With DFT (LDA), we obtain for the polar Pca2₁ phase of HfO2 with 12.5 cat.% Al and 6.25 cat.% W (stress-free, one quasi-random Hf26Al4W2O64 cell, single domain, axis 1 the long one and 3 along the polarization as counted from fluorite) (remark: not checked against measurements) a piezoelectric constant e33 of -1.93 C/m2, a piezoelectric constant e31 of -2.56 C/m2, a piezoelectric constant e32 of -1.85 C/m2, a piezoelectric constant e15 of -0.46 C/m2 and a piezoelectric constant e24 of 0.58 C/m2.
With HSE06 on r2SCAN geometries, we obtain for a Ga atom (bonded to 6 O; 3.73 Å from the defect) at an O vacancy (charge 0; the missing O was bonded to 1 In and 2 Ga; nearest metals Ga at 1.6 Å, In at 1.7 Å, Ga at 1.9 Å, Ga at 3.0 Å and Ga at 3.4 Å) in a-InGaO (In:Ga = 1:2) (remark: such values missed their lab check; a learned potential made the glass) a ⁷¹Ga quadrupolar coupling constant C_Q of 7.0 MHz.
With DD-PBE0 on HSE06 geometries, we obtain for B on Si's site next to P on Si's site in HfSiO4 (space group I41/amd) (charge +1, spin 1/2, about Cs symmetry, nucleus: Hf with 8 O at 2.06 to 2.32 Å, 2.32 Å from the atom with the most spin) (remark: the isotropic part lacks core polarization) a Hf-177 isotropic HFCC of -10.8 MHz and a dipolar ¹⁷⁷Hf hyperfine coupling constant T (A∥ = a_iso + 2T) of -0.72 MHz.
With optB88-vdW//rev-vdW-DF2, we obtain for HCO on CO-precovered Ru(0001) (5.9 CO/nm²) (1.02 nm² cell) (remark: the same calculation in rev-vdW-DF2 missed its lab check on clean surfaces; an adsorbed state may be short-lived) a ΔEf (vs. CH4(g), H2O(g), H2(g)) of 1.20 eV and an adsorption energy penalty vs. the clean surface (positive = weaker binding) of 0.08 eV.
Calculations on an adsorbed B atom on NiAl(100) with Al termination (1.5 B atoms/nm², most stable site) with RPBE on rescaled rev-vdW-DF2 geometries (remark: the same calculation in rev-vdW-DF2 missed its lab check on pure metals; the clean slab may be magnetic) yield a boron adsorption energy ΔE_ads referenced to BH3(g) − 3/2 H2(g) (negative values are exothermic) of -0.93 eV.
With PBEsol ΔSCF on r2SCAN geometries, we obtain for Cd on Ga's site next to Sn on Ga's site in wurtzite GaN (space group P63mc) (charge 0, atom: Cd with 4 N at 2.16 to 2.21 Å, part of the defect) (remark: such values missed their lab check, which had only other elements) a Cd 3d core-level binding energy shift relative to substitutional Cd on the Ga site in charge state -1 of 0.45 eV.
With RPBE on r2SCAN geometries, we obtain for vacancy-assisted rhenium migration in RhAl (space group Pm-3m) (on Rh's site, paired with a vacancy of Rh) (remark: the same calculation in r2SCAN missed its lab check) a diffusion activation energy at constant vacancy concentration of 4.21 eV.
Calculations on an O atom (neighbours Ga at 1.86 Å (which has 5 O), Ga at 1.89 Å (5 O), Ga at 1.91 Å (4 O)) in a-InGaO (In:Ga = 1:5) (defect-free, quenched sample 6) with r2SCAN ΔSCF (remark: not checked against measurements; a learned potential made the glass) yield an O 1s core-level binding energy shift relative to the O average in the defect-free film of 0.46 eV.
Calculations on a neutral Ge atom on C's site in H-terminated diamond(110) (1.07 nm² cell) with r2SCAN+rVV10 yield an average germanium–host bond length in the first atomic layer of the surface of 1.88 Å, a bond length averaged over all bonds from a second-atomic-layer Ge atom to the host lattice of 1.81 Å, a mean Ge–host bond length d_avg at a site in the third atomic layer of 1.78 Å, a mean length of the Ge atom's bonds to the host in the fourth atomic layer of 1.77 Å and an average bond length between Ge and its host neighbors in the fifth atomic layer of 1.77 Å.
Calculations on interstitial Cl in cubic BAs (space group F-43m) (in the lowest form on its migration path) with DFT-r2SCAN (remark: not checked against measurements) yield a relaxation volume of the defect with charge -1, electron chemical potential at the VBM of 24.0 Å^3 and a relaxation volume at charge -1, Fermi level at the bottom of the conduction band of 25.2 Å^3.
Calculations on an ordered monolayer of the sulfonic acid C10H5F17O3S (R-SO3H → RSO3* + H*, R = 1H,1H,2H,2H-perfluorodecyl, H* on a surface anion) on bare rutile GeO2(110) with BEEF-vdW on rev-vdW-DF2 geometries (remark: not checked against measurements; sensitive to the slab's thickness; a small difference, which magnifies errors) yield a differential reaction energy per molecule from 2.24 to 2.80 molecules/nm² (negative = favorable) of -3.0 eV and a differential reaction energy per molecule from 2.80 to 3.74 molecules/nm² (negative = favorable) of -1.1 eV.
With TASK on r2SCAN geometries, we obtain for cubic SrTiO3 (Pm-3m) with Hf/(Hf+Ti) = 12.5% (2.1×10²¹ cm⁻³) (periodic array of neutral dopants, at the undoped r2SCAN lattice, no spin-orbit coupling) (remark: not checked against measurements; forms that distort the whole host were lower) a ratio of doped to pristine conduction band velocity where EF would lie with one electron per dopant, corrected for the array's zone folding of 0.95, an unfolded conduction band (CB) weight at the Fermi level for an electron density equal to the dopant density of 95 %, a Hf contribution to the conduction band at the energy reached by filling it with one electron per dopant of 3.0 % and a projection of the pristine host conduction band onto the atom the dopant replaces, at the Fermi energy assuming one electron per dopant of 12 %.
With rev-vdW-DF2, we obtain for Rh(100): RhO(acac)* -> RhO* + acac* (acac: acetylacetonate) a r(Rh···O) of the scissile bond in the transition structure of 2.83 Å, a rigid-slab imaginary frequency at the first-order saddle point, given as a positive number of 57 cm-1, a Q_ads^TS (Bader, net) of -1.28 e and a ZPE correction to the forward barrier of -0.04 eV.
With r2SCAN+rVV10 with HSE06 band edges, we obtain for an interstitial ruthenium atom (Ru_i) in cubic CdTe (with the pure elements as reservoirs) (remark: a lower state may be missing; not checked against measurements) an energy of defect formation with the Fermi level at the gap centre of 3.15 eV and a most stable charge state with the Fermi level at midgap of 1 e.
With RPBE on rescaled r2SCAN geometries, we obtain for a free-standing 0.63 nm thick (11-20) film of Pd2Al3 (space group P-3m1) (3 atomic layers, 300 K, current along [1-100]) (remark: not checked against measurements) a G_ball/W (ΔEF = -0.2 eV) of 5.69 G₀/nm, a G_ball/W (ΔEF = -0.1 eV) of 5.57 G₀/nm, a G_ball/W (ΔEF = +0.1 eV) of 5.18 G₀/nm and a G_ball/W (ΔEF = +0.2 eV) of 4.72 G₀/nm.
Calculations on an O atom (bonded to 1 In and 3 Zn at 1.88 to 2.27 Å) in amorphous In-Ga-Zn-O (In:Ga:Zn = 1:1:2) (defect-free, quenched sample 7) with LAK on r2SCAN geometries (remark: such values missed their lab check; a learned potential made the glass) yield an oxygen-17 quadrupolar coupling C_Q of 2.42 MHz.
With transition-state theory on r2SCAN+rVV10, we obtain for the etch step *AsH2 + *AsH → *As + AsH3(g) (AsH3 forming from AsH2 and a neighbouring AsH; once the site has reacted with 3 HBr) on bare InAs(110) (1.57 nm² cell) (remark: not checked against measurements; a higher saddle may lie on the way; the initial surface may have a lower form) a log10 of the rate constant of the barrier-crossing step at 25 °C, with k in s⁻¹ of -7.9, a log10 of the rate constant of the barrier-crossing step at 250 °C, with k in s⁻¹ of 1.3 and a log10 of the rate constant of the barrier-crossing step at 600 °C, with k in s⁻¹ of 6.3.
With DFT-HSE06, we obtain for In_i near the a-Al2O3/a-InGa3Zn2O8 interface (2.8 Å into the amorphous InGa3Zn2O8 from interface 1, bonded to 6 O at charge +3, bonded to 1 Ga + 3 O at charge +1) (remark: one site in one model; the glass itself may hold the carrier; includes a wider rearrangement of the stack; not converged with the cell's size; this method missed its lab check) a defect level (+3/+1) above EV of a-InGa3Zn2O8 of 2.76 eV, an E_CBM(a-InGa3Zn2O8) − ε(+3/+1) of 0.10 eV, a defect level (+3/+1) above EV of a-Al2O3 of 2.51 eV and an E_CBM(a-Al2O3) − ε(+3/+1) of 2.92 eV.
Calculations on a single Ni adatom on one-layer MoTe2 (unreacted with the surface) with r2SCAN+rVV10 (remark: this method missed its lab check; an atom lies within the surface) yield a binding energy relative to the free atom (positive = bound) of 3.94 eV.
Calculations on interstitial O in zinc-blende InP (space group F-43m) (charge 0, C1 but nearly Cs symmetry) with PBEsol at r2SCAN's lattice (remark: the defect has a further local mode, which wasn't calculated) yield a defect bond length d_O-P from a single-k-point calculation in the 64-site supercell of 1.592 Å.
With DFT-r2SCAN, we obtain for the beryllium-scandium pair (Be_Al–Sc_Al) in wurtzite AlN (space group P6_3mc) (charge +1, C1 symmetry) a Be–N separation averaged over 3 neighbours of the defect's beryllium atom (72-site supercell, single-k-point sampling) of 1.693 Å and a total spin moment m_spin of 2 μB.
With DFT-PBEsol, we obtain for the band of the O-H stretch of hydrogen-bonded OH bonded to Ga and In (one mode per cell) at the reacting site before the step O-H* + WF6 → O-WF5* + HF on a-InGaZnO4 terminated by OH at an areal density of 6.9 nm⁻² (1.2 nm² cell) (remark: not checked against measurements; one small patch, and a learned potential made the glass) an infrared band strength per cell for out-of-plane polarisation of 8.9 km/mol.
With PBEsol with a finer k-mesh on r2SCAN+rVV10 geometries, we obtain for (0001)-oriented wurtzite Al0.67Sc0.33N between shorted (110)-oriented molybdenum electrodes (8 cation planes thick, ordered alloy with zigzag chains of the rarer cation, bcc Mo strained to fit the film, abrupt single-domain model, with Al in place of the metal of the electrode's first plane at its top interface) (remark: not checked against measurements; an electrode reconstructed) a [E(P↑) − E(P↓)]/A of -0.06 J m⁻².
Calculations on the carbon-fluorine pair (C_O–F_O) in ferroelectric orthorhombic HfO2 (charge +2, spin 1/2, on the O site with 3 Hf at a mean 2.10 Å and the O site with 3 Hf at a mean 2.10 Å, about C1 symmetry, nucleus: O with 3 Hf at 2.04 to 2.12 Å, 2.71 Å from the atom with the most spin) with r2SCAN on HSE06 geometries (remark: the electron may be partly the host's own; in a test radical the isotropic part was over 25% off the all-electron value) yield an isotropic hyperfine interaction with the oxygen-17 nucleus of -9.17 MHz and a ¹⁷O dipolar hyperfine coupling T (A∥ = a_iso + 2T) of -3.42 MHz.